First-principles data

Pb₆STe₅ [C2/m, monoclinic], +2% (010) biaxial strain, out-of-plane dimension fixed
functional: r²SCAN
m_e*: 0.16 m_0

HgCoC₄N₄Se₄ [I4̄, tetragonal]
functional: HISS
m_e*: 4.34 m_0

Cu₃AgTiTe₄ [I222, orthorhombic], ε_biax = -1.6% in the (001) plane
functional: r²SCAN
m_e*: 0.81 m_0

GeTiO₃ [P4mm, tetragonal], at a pressure of 4 GPa
functional: OFR2
remark: doubtful
m_e*: 1.09 m_0

YHCl2 [P63/mmc], +1% uniaxial strain along [1-100], other dimensions held
functional: HSE06+D3(BJ)
remark: doubtful: the result may have an error that comes from the set-up or the analysis
m_e*: 0.97 m_0

CsGeO₆Cl [P312, trigonal]
functional: GGA-PBEsol
m_e*: 0.71 m_0

HfZrS₃Se [Pm, monoclinic]
functional: vdW-DF2
remark: doubtful
m_e*: 0.78 m_0

SiCl3 [R-3], -0.8% biaxial strain in the (0001) plane
functional: r2SCAN+rVV10
m_e*: 1.64 m_0

LaF₃ [Pmmn, orthorhombic]
functional: DFT-LDA
m_e*: 5.51 m_0

Co₂V₂O₇ [C2/c, monoclinic]
functional: r²SCAN
remark: doubtful
m_e*: 2.99 m_0

ZnAl₂SnN₄ [P1, triclinic]
functional: r²SCAN
m_e*: 0.22 m_0

C3H12BN [R3m], at 3 GPa
functional: HSE06+D3
m_e*: 1.41 m_0

SrSi4O9 [C2]
functional: HISS
m_e*: 0.66 m_0

Mg₂SnSiN₄ [Ama2, orthorhombic]
functional: GGA-PBEsol
m_e*: 0.21 m_0

YTaIr2Sb2 [Pmn21]
functional: BLYP
m_e*: 0.70 m_0

ScO₂ [C2/m, monoclinic], +2.4% (001) biaxial strain, out-of-plane dimension fixed
functional: HSE
remark: doubtful: the k-points may have missed a band edge, or a crossing of bands
m_e*: 1.40 m_0

NaInS₂ [I4̄2d, tetragonal]
functional: OFR2
m_e*: 0.29 m_0

NaAg₃HfTe₄ [P4̄3m, cubic]
functional: r²SCAN
m_e*: 2.49 m_0

CS₂ [Cmce, orthorhombic]
functional: rev-vdW-DF2
remark: doubtful
m_e*: 1.01 m_0

SrPb₂SnTe₃S [Pm, monoclinic], constrained to the CaPb₂SnTe₃S lattice
functional: GGA-PBEsol
remark: doubtful
m_e*: 0.16 m_0

zinc-blende BeS, ε_biax = +0.75% in the (111) plane
functional: HSE
m_e*: 0.35 m_0

SnZn6S7 [R3m]
functional: GGA-PBEsol
remark: doubtful: the gap is so narrow that the bands may be inverted
m_e*: 0.88 m_0

CsAgO2 [Pmmm]
functional: PBEsol+D3(BJ)
m_e*: 0.91 m_0

Cs₂NaLi₂Br₅ [P1, triclinic], atomic ordering with P1 symmetry
functional: GGA-PBEsol
m_e*: 0.35 m_0